First-principles data

At the PBEsol ΔSCF level, Gd3Al4SiO11N (F222) (site: Gd5) shows a ΔE_Stokes(Ce³⁺) of 0.35 eV.
According to r²SCAN+U ΔSCF, Gd2Si2O7 (P21/c) (site: Gd2) has a ΔE_Stokes(Ce³⁺) of 0.48 eV.
According to PBEsol ΔSCF, monoclinic Gd1 La1 O5 Si1 (P2_1/c, #14) has a ΔE_Stokes(Ce³⁺) of 0.54 eV.